r2SCAN+rVV10 gives PdTeSe3 in No. 2 a hole effective mass at 7° from the normal to the ac plane of 0.27 m₀, a mh* (14° from c*) of 0.87 m₀ and a hole effective mass at 12° from the a axis of 1.5 m₀. r2SCAN+rVV10 predicts that C13H11CuN3O2S in No. 2 has a hole effective mass at 22° from [11−1] of 24 m₀ and a hole effective mass at 9° from [1−10] of 50 m₀. DFT-r2SCAN predicts that Ca4Ta2O9 in No. 176 has a valence-band hole effective mass within the ab plane of 3.8 m₀ and a hole mass parallel to the c-axis of 18 m₀. r2SCAN+rVV10 gives AcSAt in R-3m a valence-band hole effective mass within the ab plane of 1.4 m₀ and a hole mass parallel to the c-axis of 0.55 m₀. DFT-r2SCAN predicts that orthorhombic ZnSb in Pbca has a hole mass parallel to the c-axis of 0.12 m₀, a hole effective mass along [100] of 0.25 m₀ and a hole effective mass along b of 0.51 m₀. In experiments on it, the hole mass is 0.53 m_e (orthorhombic). DFT-r2SCAN gives GdSb5O12 in No. 166 a valence-band hole effective mass within the ab plane of 1.5 m₀ and a hole mass parallel to the c-axis of 5.2 m₀. DFT-r2SCAN gives Na6WP4 in P63mc a valence-band hole effective mass within the ab plane of 2.8 m₀ and a hole mass parallel to the c-axis of 1.9 m₀. r2SCAN+rVV10 predicts that SnSe2 in No. 122 has a valence-band hole effective mass within the ab plane of 0.98 m₀ and a hole mass parallel to the c-axis of 0.63 m₀. r2SCAN+rVV10 gives Na5LiBr6 in No. 12 a hole effective mass at 14° from [101] of 2.1 m₀, a hole effective mass at 14° from [10−1] of 2.3 m₀ and a hole effective mass along b of 2.5 m₀. DFT-r2SCAN gives K2CuCl2F2 in No. 64 a hole mass parallel to the c-axis of 3.5 m₀, a hole effective mass along b of 3.9 m₀ and a hole effective mass along [100] of 20 m₀. DFT-r2SCAN predicts that SnP4O11 in Cmce has a hole mass parallel to the c-axis of 4.6 m₀, a hole effective mass along b of 7.8 m₀ and a hole effective mass along [100] of 12 m₀. DFT-r2SCAN gives PrGdAg2O4 in No. 164 a valence-band hole effective mass within the ab plane of 2.7 m₀ and a hole mass parallel to the c-axis of 8.0 m₀. r2SCAN+U gives K3Ni2SbO6 in No. 12 a hole effective mass at 7° from [10−1] of 3.4 m₀, a hole effective mass along b of 20 m₀ and a mh* along [101] of 25 m₀. DFT-r2SCAN gives MgCrPuO6 in No. 14 a hole mass parallel to the c-axis of 8.5 m₀. r2SCAN+rVV10 predicts that NaSbBr2Cl4 in P42/m has a valence-band hole effective mass within the ab plane of 6.5 m₀ and a hole mass parallel to the c-axis of 22 m₀. r2SCAN+rVV10 gives C13H8AuN3S2 in No. 5 a hole effective mass along b of 1.6 m₀.